Computed values

DFT (PBE) run on tetragonal Cu₂InGaSe₄ (I4̄, #82), under biaxial strain of +2% in the (001) plane finished: calculated energy band gap = 0.00 eV
HSE06@PBE run on Tl2LiInCl6 (P-3m1), +2% uniaxial strain along [0001], other dimensions held finished: calculated energy band gap = 4.87 eV